Within DFT (r2SCAN), LiGd4RhSi4 (P2_1/m) is found to have a net magnetization of 0.00 μ_B/atom. CaPtSn (Pnma) was studied in DFT (PBE), where its net magnetization equals 0.00 μ_B/atom. Within r²SCAN+rVV10, Cs2ThF6 (Fm-3m) is found to have a net magnetization of 0.00 μ_B/atom. Within r²SCAN+rVV10, BaHfS3 (Pm-3m) is found to have a net magnetization of 0.00 μ_B/atom. Within DFT (r2SCAN), OsSbS (P2_1/c) is found to have a net magnetization of 0.00 μ_B/atom. MnCrVO6 (P-1) was studied in r²SCAN+U, where its net magnetization equals 0.00 μ_B/atom. Within r²SCAN+U+rVV10, Be2MnO3 (Pca21) (remark: the magnetic order is undecided) is found to have a net magnetization of 0.00 μ_B/atom. Sm3GaO6 (Cmc2_1) was studied in hybrid DFT (HSE06) (remark: 4f moments left out), where its net magnetization equals 0.00 μ_B/atom. Within r²SCAN+U, Ni3MoO4(TeO3)2 (P2_12_12_1) is found to have a net magnetization of 0.00 μ_B/atom. Within DFT (r2SCAN), tetragonal NaBH4 (P4_2/nmc) is found to have a net magnetization of 0.00 μ_B/atom. Co7Ir (Fm-3m) was studied in DFT (r2SCAN), where its net magnetization equals 1.78 μ_B/atom. (SF2)(CSOF4) (P1) was studied in r²SCAN+D4, where its net magnetization equals 0.00 μ_B/atom. HfReB4 (Cmmm) was studied in DFT (r2SCAN), where its net magnetization equals 0.00 μ_B/atom. Within DFT (r2SCAN), SrSiN2 (Pna2_1) is found to have a net magnetization of 0.00 μ_B/atom. Within DFT (PBE), YF3 (Cmcm) is found to have a net magnetization of 0.00 μ_B/atom. TlIn3S5 (C2/m) was studied in r²SCAN+rVV10, where its net magnetization equals 0.00 μ_B/atom. Within DFT (r2SCAN), Ca3LuSi6 (Amm2) is found to have a net magnetization of 0.00 μ_B/atom. Within r²SCAN+rVV10, SrAcS2F (P4/nmm) is found to have a net magnetization of 0.00 μ_B/atom. Within r²SCAN+rVV10, LiMgVO4 (Cmcm) is found to have a net magnetization of 0.00 μ_B/atom. Within DFT (r2SCAN), montroseite VO(OH) is found to have a net magnetization of 0.50 μ_B/atom. Mn3IrN (P-4m2) was studied in DFT (PBE), where its net magnetization equals 0.00 μ_B/atom. Within PBE0, CsPbBiF6 (P3m1) is found to have a net magnetization of 0.00 μ_B/atom. MgScSe2 (P-3m1) was studied in DFT (r2SCAN), where its net magnetization equals 0.00 μ_B/atom. Within DFT (PBE), La2Cu2O5 (Pbam) is found to have a net magnetization of 0.00 μ_B/atom.